We ran r2SCAN on orthorhombic Ti4Ir3Pd [#51] and found that its computed bandgap is 0.0 eV.
When rhombohedral NaAg2PuCl6 [#148] is calculated with HSE06, the computed bandgap is 3.5 eV.
When monoclinic La5Ge5Si2 [#12] is calculated with r2SCAN, the computed bandgap is 0.0 eV.
We ran HSE06 on tetragonal Ag(XeF2)2(PF6) [#140] and found that its computed bandgap is 2.7 eV.
When MgSnTeO6 [P-31c] is calculated with HSE06, the computed bandgap is 3.1 eV.
When monoclinic ZrAgAu [#11] is calculated with r2SCAN, the computed bandgap is 0.0 eV.
We ran HSE06 on rhombohedral Ag3AsSe3 [#161] and found that its computed bandgap is 1.5 eV.
We ran r2SCAN on rhombohedral Hf2IrAl3 [#166] and found that its computed bandgap is 0.0 eV.
We ran HSE06 on triclinic AuAlTe2 [#1] and found that its computed bandgap is 1.6 eV.
We ran HSE06 on orthorhombic CeY2S3 [#71] and found that its computed bandgap is 0.0 eV.
We ran HSE06 on monoclinic AuVTe4 [#14] and found that its computed bandgap is 0.0 eV.
We ran HSE06 on orthorhombic Li2Ga2GeS6 [#43] and found that its computed bandgap is 3.7 eV. Experiment gives it a band gap of 3.36 eV (orthorhombic, approximate value).
We ran HSE06 on Zr2GeSiSe2 [P-4m2] and found that its computed bandgap is 0.0 eV.
We ran HSE06 on Ca4Al6WO16 [I-4] and found that its computed bandgap is 5.7 eV.
We ran HSE06 on monoclinic KSr2IO6 [#14] and found that its computed bandgap is 4.7 eV.
We ran HSE06 on post-perovskite NaIrO3 and found that its computed bandgap is 0.0 eV.
When Cs3SrCr2Cl9 [C2] is calculated with HSE06, the computed bandgap is 2.5 eV.
When tetragonal AgZn2In2 [#127] is calculated with r2SCAN, the computed bandgap is 0.0 eV.
When monoclinic Na2Cr2PuS6 [#12] is calculated with HSE06, the computed bandgap is 1.9 eV.
We ran r2SCAN+rVV10 on C9H12OS5 [P-1] and found that its computed bandgap is 2.2 eV.
We ran HSE06 on LiNb2O4 [Pnnm] and found that its computed bandgap is 0.0 eV.
When triclinic FeCl3F4 [#2] is calculated with HSE06, the computed bandgap is 0.0 eV.
When monoclinic NaLiCuH3 [#11] is calculated with HSE06, the computed bandgap is 3.2 eV.
We ran HSE06 on monoclinic C14H8Se2 [#14] and found that its computed bandgap is 3.1 eV.
We ran HSE06 on MgCrSF5 [P-1] and found that its computed bandgap is 2.0 eV.
We ran HSE06 on orthorhombic KCaIBr2 [#63] and found that its computed bandgap is 4.8 eV.
When monoclinic AcAg2F6 [#12] is calculated with HSE06, the computed bandgap is 0.0 eV.
We ran r2SCAN on tetragonal Mg4Ag15In [#123] and found that its computed bandgap is 0.0 eV.
We ran r2SCAN on tetragonal Ti2RuIr [#123] and found that its computed bandgap is 0.0 eV.
We ran HSE06 on triclinic ZnMo2O4 [#1] and found that its computed bandgap is 2.4 eV.
We ran HSE06 on CrFe3As4 [Pm] and found that its computed bandgap is 0.0 eV.
We ran HSE06 on orthorhombic PdAsO4 [#30] and found that its computed bandgap is 1.4 eV.